Simulation summary

formula & system & method & remark & result \\
\hline
NH3 adsorbed on bare anatase TiO2(001) & coverage 0.78 per nm², intact & r²SCAN+rVV10 & the real surface's reconstruction is left out; a bond of the surface opens & adsorbate binding energy E$_b$ (more negative = stronger binding) -1.75 eV \\
wurtzite Al0.75Sc0.25N with Zn on 2.08% of the cation sites and Si on 2.08% of the cation sites & stress-free, one quasi-random Al34Sc12SiZnN48 cell, uniform polarization reversal through the layered hexagonal structure & DFT-r2SCAN & the same calculation in r2SCAN+rVV10 missed its lab check; real films switch at far lower fields & intrinsic coercive field from the maximum slope of the switching path, forward 19.1 MV/cm; intrinsic coercive field for backward switching, from the steepest slope of the energy path 18.2 MV/cm \\
atomic Si adsorbed on Ru(10-15) & - & rev-vdW-DF2 & - & closest Si(ads)–Ru(surf) contact 2.42 Å \\
Mo(110)/amorphous Al$_2$O$_3$/Mo(110) with an excess of 6.2 O atoms nm⁻² & O atom (bonded to 1 Si at 1.64 Å and 2 Al at 1.82 to 1.95 Å; bonded to the added Si; 3.9 Å into the amorphous Al2O3 from the electrode's outer plane) at Si on Al's site (2.9 Å into the amorphous Al2O3 from the electrode's outer plane) in a stack & r²SCAN ΔSCF & atoms' shifts narrowly missed their lab check; one small model of the interface; the stack has a lower, rebuilt form; includes a wider rearrangement of the stack; the oxide's binding energies are probably too high & O 1s core-level binding energy referenced to E$_F$ and calibrated against one experimental peak 533.64 eV \\
the reaction Mo(N(CH3)2)4* → Mo(CH3NCH2)(N(CH3)2)3* + H* on Mo(110) precovered with 11.4 H per nm² & 1.75 nm² cell & harmonic transition-state theory on optB88-vdW//rev-vdW-DF2 & the same calculation in rev-vdW-DF2 missed its lab check on clean surfaces' barriers; may be too fast, as any rise to the separated fragments isn't counted & base-10 logarithm of the forward reaction rate constant in s⁻¹ at 200 °C 6.1; base-10 logarithm of the forward reaction rate constant in s⁻¹ at 300 °C 7.1; base-10 logarithm of the forward reaction rate constant in s⁻¹ at 400 °C 7.8; log10(reaction probability per collision from the gas) at 300 °C, site blocking by the layer ignored 0.0 \\
an extra La atom in amorphous silicon oxycarbide with 9% C and no H & Fermi level at mid-gap & DFT-r2SCAN & not checked against measurements; the glass is a bond-switching model & most stable charge state 1 e \\
an O vacancy near the interface of Al2O3 on Ge(001) & 3.4 Å into the amorphous Al2O3 from interface 2, the lower (001) face of Ge against Al2O3, at a site bonded to 3 Al & DFT-HSE06 & one site in one model; one charge is only metastable; a nearby site is lower; a lower state of another sort isn't counted; includes a wider rearrangement of the stack; not converged with the cell's size; a lower structure may be missing; this method missed its lab check; includes rebonding & vertical charge transition level above the Ge VBM (charge +1 → +2) -0.10 eV; E(q = +2, geometry of q = +1) − E(q = +2, relaxed geometry) 1.23 eV; configuration-coordinate difference ΔQ between the +2 and +1 charge states 4.6 amu^½ Å \\
clean cobalt (0001) surface & reaction Ru(tmm)(CO)3 → Ru(tmm)(CO)2* + CO* (Ru(tmm)(CO)3 = tricarbonyl(trimethylenemethane)ruthenium) at a full inhibitor layer of ethanol (bound by EtOH → C2H5O* + ½ H2; 5.4 per nm²), less one molecule per cell,, 10 Pa gas pressure, 1.47 nm² cell & transition-state theory on optB88-vdW//r²SCAN+rVV10 & not checked against measurements; from a constrained structure, not a true saddle; the product can fall back, so it assumes a further step that takes 1 s; the reference layer relaxed to a lower form; the top may be a constrained point on the way into the layer; with estimated vibrations & log10(r$_{net}$ / s⁻¹) per site at 150 °C, competing reactions neglected -10.9; log10(r$_{net}$ / s⁻¹) per site at 250 °C, competing reactions neglected -11.7; log10(r$_{net}$ / s⁻¹) per site at 350 °C, competing reactions neglected -12.3 \\